Calculations on orthorhombic HfO2 (Pbcn, nonpolar) doped with 3.12 cation% Al and 1.56 anion% H (σ = 0, single SQS configuration, Hf31AlO63H) with r2SCAN+rVV10 yield an effective number of nearest neighbors of H of 2.6 and an average length of bonds to H of 2.175 Å.